Relaxed structures from a DFT study of Y on Zr's site next to interstitial H in ZrSiO4 (I41/amd)

They can include metastable forms, forms that only their symmetry keeps from distorting, and reference structures, such as a clean host or a free molecule. Many lattices were held, and may come from another functional. Learned potentials proposed many of the starting structures, and made any amorphous part.

A supercell with the defect (1 H, 64 O, 16 Si, 1 Y and 15 Zr atoms), relaxed in r2SCAN:
97
Lattice="6.6228 6.6228 5.988 -6.6228 -6.6228 5.988 6.6228 -6.6228 -5.988" pbc="T T T"
O 6.636 -6.187 -4.807
Si 6.627 -4.962 -3.742
O 5.41 -4.964 -2.668
O 7.846 -4.971 -2.669
Zr 3.311 -4.973 -2.273
O 3.301 -9.5 -1.821
O 3.349 -7.067 -1.815
O 3.283 -2.887 -1.796
O 9.925 -2.926 -1.794
O 6.632 -2.878 -1.177
Zr 6.644 -4.969 -0.752
Si 3.318 -8.288 -0.744
Si 3.306 -1.657 -0.741
Si 9.935 -1.702 -0.733
O 2.078 -5.09 -0.39
O 4.542 -4.924 -0.319
O 2.092 -8.27 0.32
O 4.541 -8.304 0.32
O 4.514 -1.684 0.35
O 8.717 -1.665 0.338
O 11.154 -1.696 0.34
O 2.083 -1.595 0.327
Zr 0.001 -8.285 0.748
Si 3.292 -5.091 0.662
Zr 6.631 -1.658 0.743
Zr -0.011 -1.624 0.744
O 0.021 -10.364 1.181
O -0.05 -6.188 1.156
O 6.631 -6.187 1.163
O 0.154 -3.753 1.193
O 6.658 -3.749 1.159
O 6.58 0.426 1.18
O 2.975 -3.737 1.637
H 1.991 -3.621 1.56
O 3.36 -6.228 1.763
O 9.944 0.426 1.848
O 3.322 0.474 1.823
Si -0.045 -4.991 2.249
Si 6.66 -4.967 2.237
Si 6.609 1.656 2.235
Zr 3.316 -8.284 2.262
Zr 9.938 -1.668 2.261
Zr 3.336 -1.534 2.266
O -1.224 -8.29 2.672
O 1.214 -8.267 2.668
O -1.201 -1.678 2.663
O 5.41 -1.674 2.662
O 1.236 -1.64 2.667
O 7.845 -1.649 2.673
O 1.13 -5.018 3.344
O 7.878 -4.989 3.306
O -1.281 -4.94 3.284
O 5.464 -4.913 3.307
O 5.399 1.664 3.321
O 7.833 1.653 3.297
Si -0.004 -8.28 3.741
Zr -3.322 -4.973 3.747
Si 0.013 -1.66 3.741
Si 6.627 -1.662 3.741
Zr 3.31 1.681 3.75
Y 3.304 -4.994 3.794
O 3.316 -2.77 4.091
O 3.327 -7.158 4.159
O -3.29 -7.068 4.169
O 3.337 -0.373 4.19
O -0.031 -7.07 4.825
O 0.013 -2.877 4.811
O 6.642 -2.871 4.82
O 0 -0.437 4.807
O 6.601 -0.438 4.802
O 6.636 3.748 4.825
Zr 0.002 -4.969 5.239
Zr 6.607 -4.959 5.229
Si 3.318 -1.628 5.23
Zr 6.608 1.642 5.214
O -4.541 -4.966 5.669
O -2.097 -4.955 5.661
O 2.099 1.646 5.666
O 4.546 1.69 5.691
O 2.047 -4.973 5.767
O 4.568 -4.962 5.759
O 2.098 -1.654 6.302
O 4.532 -1.665 6.309
Si -3.316 -4.935 6.725
Zr 0.002 -1.661 6.734
Si 3.312 1.654 6.744
Si 3.31 -4.971 6.768
O -0.025 -3.745 7.16
O -3.32 -3.732 7.808
O 3.31 -3.749 7.841
O 3.313 0.425 7.8
O 3.291 2.873 7.811
Zr 3.311 -1.656 8.235
O -1.212 -1.677 8.657
O 1.222 -1.652 8.661
Si 0.002 -1.66 9.731
O -0.019 -0.437 10.801

A supercell with the defect (1 H, 64 O, 16 Si, 1 Y and 15 Zr atoms), relaxed in HSE06:
97
Lattice="6.6228 6.6228 5.988 -6.6228 -6.6228 5.988 6.6228 -6.6228 -5.988" pbc="T T T"
O 6.638 -6.183 -4.811
Si 6.627 -4.961 -3.743
O 5.414 -4.965 -2.665
O 7.843 -4.968 -2.665
Zr 3.311 -4.974 -2.277
O 3.305 -9.499 -1.825
O 3.345 -7.072 -1.82
O 3.288 -2.885 -1.8
O 9.93 -2.925 -1.796
O 6.63 -2.875 -1.172
Zr 6.644 -4.97 -0.752
Si 3.319 -8.289 -0.744
Si 3.306 -1.658 -0.74
Si 9.935 -1.703 -0.732
O 2.079 -5.088 -0.398
O 4.538 -4.937 -0.328
O 2.095 -8.275 0.323
O 4.538 -8.302 0.324
O 8.72 -1.67 0.343
O 11.151 -1.691 0.345
O 2.086 -1.599 0.332
O 4.512 -1.677 0.354
Zr 0.002 -8.285 0.748
Si 3.29 -5.096 0.657
Zr 6.632 -1.658 0.743
Zr -0.012 -1.621 0.744
O 0.019 -10.366 1.176
O -0.045 -6.185 1.153
O 6.635 -6.184 1.159
O 0.146 -3.755 1.188
O 6.649 -3.753 1.156
O 6.584 0.429 1.175
O 2.98 -3.741 1.633
H 2.002 -3.623 1.552
O 3.353 -6.229 1.763
O 3.318 0.478 1.828
O 9.941 0.429 1.853
Si -0.046 -4.99 2.249
Si 6.66 -4.967 2.237
Si 6.608 1.655 2.234
Zr 3.317 -8.286 2.262
Zr 9.938 -1.67 2.263
Zr 3.336 -1.528 2.267
O -1.22 -8.288 2.668
O 1.211 -8.272 2.665
O -1.198 -1.673 2.659
O 5.412 -1.666 2.658
O 7.842 -1.652 2.669
O 1.234 -1.641 2.664
O 1.126 -5.011 3.349
O 7.877 -4.983 3.309
O -1.279 -4.946 3.289
O 5.47 -4.92 3.315
O 5.401 1.661 3.324
O 7.828 1.655 3.3
Si -0.003 -8.28 3.742
Zr -3.322 -4.975 3.748
Si 0.014 -1.659 3.741
Si 6.627 -1.661 3.741
Y 3.304 -4.996 3.797
Zr 3.309 1.683 3.752
O 3.321 -2.764 4.085
O 3.322 -7.163 4.154
O -3.294 -7.072 4.165
O 3.334 -0.372 4.185
O -0.026 -7.074 4.829
O 0.011 -2.873 4.816
O 6.637 -2.867 4.823
O 0.004 -0.44 4.812
O 6.604 -0.44 4.807
O 6.633 3.751 4.829
Zr 0.002 -4.969 5.24
Zr 6.605 -4.956 5.228
Si 3.319 -1.626 5.229
Zr 6.607 1.642 5.212
O -4.538 -4.962 5.664
O -2.1 -4.958 5.659
O 2.102 1.651 5.664
O 4.543 1.685 5.686
O 2.05 -4.971 5.765
O 4.566 -4.964 5.758
O 2.102 -1.654 6.307
O 4.529 -1.661 6.313
Si -3.317 -4.934 6.725
Zr 0.003 -1.662 6.734
Si 3.312 1.654 6.745
Si 3.309 -4.971 6.77
O -0.027 -3.748 7.156
O 3.311 -3.752 7.846
O -3.318 -3.734 7.812
O 3.31 0.428 7.805
O 3.296 2.87 7.815
Zr 3.312 -1.656 8.236
O -1.209 -1.674 8.653
O 1.22 -1.654 8.657
Si 0.002 -1.659 9.732
O -0.016 -0.439 10.805

A supercell with the defect (1 H, 64 O, 16 Si, 1 Y and 15 Zr atoms), relaxed in PBEsol:
97
Lattice="6.6228 6.6228 5.988 -6.6228 -6.6228 5.988 6.6228 -6.6228 -5.988" pbc="T T T"
O 6.633 -6.187 -4.818
Si 6.627 -4.96 -3.741
O 5.408 -4.962 -2.655
O 7.85 -4.973 -2.659
Zr 3.313 -4.973 -2.271
O 3.299 -9.502 -1.831
O 3.354 -7.065 -1.828
O 3.28 -2.889 -1.808
O 9.925 -2.928 -1.807
O 6.635 -2.881 -1.166
Zr 6.644 -4.969 -0.75
Si 3.319 -8.286 -0.743
Si 3.306 -1.655 -0.743
Si 9.936 -1.702 -0.733
O 2.078 -5.101 -0.406
O 4.544 -4.916 -0.329
O 2.09 -8.266 0.331
O 4.544 -8.305 0.333
O 8.716 -1.663 0.349
O 2.08 -1.583 0.335
O 4.515 -1.69 0.361
O 11.159 -1.7 0.352
Zr 0.001 -8.284 0.747
Si 3.29 -5.086 0.664
Zr 6.63 -1.659 0.743
Zr -0.009 -1.62 0.746
O -0.053 -6.187 1.142
O 6.66 -3.748 1.148
O 0.022 -10.36 1.17
O 6.63 -6.19 1.153
O 0.206 -3.749 1.194
O 6.579 0.422 1.169
H 1.93 -3.625 1.531
O 2.94 -3.732 1.641
O 3.367 -6.228 1.777
O 3.324 0.47 1.834
O 9.947 0.423 1.858
Si 6.659 -4.967 2.238
Si 6.609 1.655 2.234
Zr 3.317 -8.283 2.262
Si -0.037 -4.995 2.253
Zr 9.937 -1.667 2.261
Zr 3.332 -1.542 2.26
O 5.406 -1.678 2.65
O -1.225 -8.291 2.659
O 1.217 -8.264 2.657
O -1.203 -1.683 2.65
O 1.238 -1.628 2.658
O 7.847 -1.648 2.661
O 7.88 -4.991 3.319
O -1.282 -4.929 3.291
O 5.46 -4.909 3.32
O 5.398 1.664 3.333
O 7.837 1.653 3.307
O 1.134 -5.04 3.365
Si -0.004 -8.28 3.742
Zr -3.322 -4.972 3.747
Si 0.013 -1.659 3.742
Si 6.625 -1.663 3.74
Zr 3.312 1.679 3.748
Y 3.303 -4.992 3.794
O 3.33 -7.153 4.148
O 3.313 -2.775 4.078
O -3.285 -7.065 4.156
O 3.341 -0.371 4.179
O -0.038 -7.07 4.839
O 0.016 -2.88 4.822
O 6.643 -2.873 4.832
O -0.004 -0.434 4.821
O 6.598 -0.436 4.812
O 6.639 3.745 4.841
Zr 0.002 -4.971 5.242
Zr 6.607 -4.958 5.23
Si 3.318 -1.63 5.229
Zr 6.613 1.641 5.212
O -2.094 -4.956 5.649
O -4.544 -4.968 5.658
O 4.572 -4.961 5.748
O 2.099 1.645 5.654
O 4.555 1.698 5.684
O 2.044 -4.973 5.759
O 2.095 -1.654 6.314
O 4.534 -1.668 6.319
Si -3.316 -4.936 6.725
Zr 0.003 -1.661 6.735
Si 3.314 1.655 6.744
Si 3.311 -4.97 6.768
O -0.025 -3.743 7.149
O -3.319 -3.73 7.818
O 3.314 0.423 7.811
O 3.287 2.877 7.823
O 3.312 -3.746 7.852
Zr 3.312 -1.657 8.234
O -1.214 -1.681 8.647
O 1.225 -1.651 8.651
Si 0.002 -1.661 9.733
O -0.021 -0.434 10.812

A supercell with the defect (1 H, 64 O, 16 Si, 1 Y and 15 Zr atoms), relaxed in RPBE:
97
Lattice="6.6228 6.6228 5.988 -6.6228 -6.6228 5.988 6.6228 -6.6228 -5.988" pbc="T T T"
O 6.626 -6.191 -4.809
Si 6.626 -4.961 -3.742
O 5.404 -4.958 -2.664
O 7.853 -4.98 -2.668
Zr 3.313 -4.973 -2.273
O 3.293 -9.506 -1.821
O 3.365 -7.061 -1.818
O 3.271 -2.894 -1.798
O 9.916 -2.929 -1.797
O 6.641 -2.886 -1.176
Zr 6.646 -4.97 -0.751
Si 3.32 -8.286 -0.742
Si 3.306 -1.656 -0.742
Si 9.936 -1.7 -0.732
O 2.074 -5.111 -0.394
O 4.551 -4.904 -0.317
O 2.087 -8.258 0.322
O 4.548 -8.311 0.324
O 8.711 -1.655 0.34
O 11.162 -1.707 0.344
O 2.077 -1.574 0.326
O 4.52 -1.699 0.353
Zr 0.002 -8.284 0.747
Si 3.294 -5.089 0.663
Zr 6.632 -1.66 0.742
Zr -0.01 -1.62 0.746
O 0.027 -10.356 1.18
O -0.061 -6.192 1.151
O 6.622 -6.194 1.163
O 0.186 -3.746 1.197
O 6.669 -3.744 1.156
O 6.571 0.417 1.179
H 1.957 -3.628 1.541
O 2.951 -3.729 1.636
O 3.377 -6.229 1.772
O 9.951 0.418 1.848
O 3.331 0.469 1.826
Si 6.656 -4.966 2.238
Si 6.609 1.655 2.234
Zr 3.317 -8.282 2.265
Si -0.043 -4.993 2.251
Zr 9.939 -1.669 2.263
Zr 3.337 -1.539 2.263
O -1.23 -8.298 2.669
O 1.221 -8.255 2.667
O -1.206 -1.688 2.66
O 5.404 -1.689 2.659
O 1.244 -1.624 2.667
O 7.853 -1.64 2.672
O 7.879 -5 3.31
O -1.288 -4.923 3.283
O 5.451 -4.896 3.307
O 7.841 1.648 3.297
O 5.394 1.672 3.325
O 1.136 -5.045 3.351
Si -0.004 -8.28 3.741
Zr -3.325 -4.974 3.748
Si 0.015 -1.659 3.742
Si 6.627 -1.663 3.74
Zr 3.311 1.681 3.749
Y 3.301 -4.991 3.794
O 3.31 -2.78 4.085
O -3.277 -7.062 4.165
O 3.338 -7.147 4.159
O 3.35 -0.368 4.189
O -0.045 -7.066 4.83
O 0.023 -2.885 4.812
O 6.652 -2.877 4.824
O -0.008 -0.431 4.812
O 6.59 -0.432 4.802
O 6.647 3.742 4.831
Zr 0.001 -4.972 5.239
Zr 6.603 -4.958 5.228
Si 3.32 -1.632 5.228
Zr 6.61 1.642 5.213
O -4.55 -4.973 5.667
O -2.092 -4.951 5.658
O 2.095 1.638 5.663
O 4.556 1.706 5.693
O 2.039 -4.978 5.764
O 4.572 -4.955 5.753
O 2.092 -1.652 6.303
O 4.539 -1.677 6.31
Si -3.318 -4.934 6.725
Zr 0.004 -1.662 6.735
Si 3.313 1.655 6.745
Si 3.309 -4.971 6.767
O -0.022 -3.739 7.158
O -3.327 -3.724 7.81
O 3.306 -3.743 7.842
O 3.318 0.418 7.801
O 3.278 2.88 7.815
Zr 3.312 -1.657 8.234
O -1.218 -1.687 8.656
O 1.229 -1.645 8.659
Si 0.002 -1.661 9.733
O -0.03 -0.429 10.802
